Crystal; Space group; Theory; Remark; Net magnetic moment [μB/atom]
MoSiTb; P4/nmm, no. 129; r2SCAN; "4f moments left out; the magnetic order is undecided"; 0.1
Al8Nb3Ru4; Fm-3m, no. 225; r2SCAN; -; 0.0
NaLaMgTeO6; P21; PBEsol; -; 0.0
BiSnTa9W12; P4mm, no. 99; r2SCAN; -; 0.0